crystal & symmetry & system & functional & remark & formation energy [eV] \\
\hline
In$_{2}$GaTeSe$_{2}$ & - & neutral Ga-site vacancy (V$_{\mathrm{Ga}}$) (next to 1 In, 2 Se and 1 Te) in a sheet, 36-atom host supercell, chemical potentials taken from the elemental phases & MACE-MPA-0 (machine-learned potential) & - & 1.67 \\
HfZr$_{2}$NbN$_{4}$ & I$\bar{4}$m2, #119 & neutral Hf-site vacancy (V$_{\mathrm{Hf}}$), 32-atom host supercell, chemical potentials taken from the elemental phases & PET-MAD-S 1.6 (machine-learned potential) & - & 2.09 \\
Mo$_{3}$VS$_{6}$Se$_{2}$ & P$\bar{6}$m2, #187 & neutral Se-site vacancy (v$_{\mathrm{Se}}$), 36-atom host supercell, chemical potentials taken from the elemental phases & DFT-r2SCAN & doubtful: it includes the strain energy of another functional's geometry & 1.23 \\
GaAlB2P4 & Pm & neutral Al-on-Ga antisite, 64-atom cell, from the pure elements & r2SCAN+rVV10 & doubtful: the cell isn't fully relaxed & -0.25 \\
MoCo$_{2}$Al & Fm$\bar{3}$m, #225 & neutral Mo-on-Co antisite defect (Mo$_{\mathrm{Co}}$), 32-atom host supercell, chemical potentials taken from the elemental phases & DFT-PBEsol & - & 0.42 \\
VRuAg2 & P4/nmm & neutral Ru-on-Ag antisite (next to 8 Ag and 4 Ru), 32-atom cell, from the pure elements & DFT-PBEsol & - & 1.20 \\
Ga$_{3}$AsSb$_{2}$ & Pmm2, #25 & neutral native As interstitial (As$_{\mathrm{i}}$), 24-atom host supercell, chemical potentials taken from the elemental phases & DFT-r2SCAN & doubtful & 2.38 \\
Ru$_{3}$GaAl$_{2}$ & Cmmm, #65 & neutral Ga-on-Al antisite defect (Ga$_{\mathrm{Al}}$), 24-atom host supercell, chemical potentials taken from the elemental phases & r2SCAN+SOC & - & 0.76 \\
V$_{15}$Co & Cmmm, #65 & neutral vanadium-site vacancy (v$_{\mathrm{V}}$) (site 4 of 7), cobalt-rich, 32 atoms/cell & r2SCAN+rVV10 & - & 2.99 \\
Nb$_{6}$WC$_{2}$N$_{5}$ & P1, #1 & neutral N-site vacancy (V$_{\mathrm{N}}$) (site 3 of 5), 28-atom host supercell, chemical potentials taken from the elemental phases & PET-MAD-S 1.6 (machine-learned potential) & - & 3.64 \\
TaSn$_{2}$S$_{3}$Se$_{3}$ & P3m1, #156 & neutral Ta-site vacancy (V$_{\mathrm{Ta}}$), 36-atom host supercell, chemical potentials taken from the elemental phases & HSE06+D3(BJ) & doubtful: it includes the strain energy of another functional's geometry & 3.33 \\
Sc3Ga3Al2N8 & P-4 & neutral N vacancy (next to 1 Al, 2 Ga and 1 Sc), 32-atom cell, from the pure elements & DFT-r2SCAN & - & 4.02 \\
Zr4Nb2C3N3 & C2/m & neutral C vacancy (site 2 of 2), 36-atom cell, from the pure elements & DFT-PBEsol & - & 1.43 \\
La6IrTe2 & P31m & neutral Te vacancy, 27-atom cell, from the pure elements & r2SCAN+D3(BJ) & - & 4.82 \\
Sn$_{5}$Ge$_{5}$Si$_{6}$ & P3m1, #156 & neutral Si-site vacancy (V$_{\mathrm{Si}}$) (site 3 of 6), 48-atom host supercell, chemical potentials taken from the elemental phases & DFT-r2SCAN & doubtful & -0.61 \\
La$_{2}$Pd$_{4}$Zn$_{3}$In & P$\bar{4}$m2, #115 & neutral Pd-site vacancy (V$_{\mathrm{Pd}}$) (site 2 of 3), 30-atom host supercell, chemical potentials taken from the elemental phases & DFT-PBEsol & - & 1.51 \\